DFT results

formula; symmetry; system; theory; result
Cu3Au-type MnPt₃; -; -; DFT (r2SCAN); enthalpy of formation -0.52 eV atom⁻¹
Mn4IrAl; Amm2; (115) surface; DFT (r2SCAN); surface energy γ 1.86 J m-2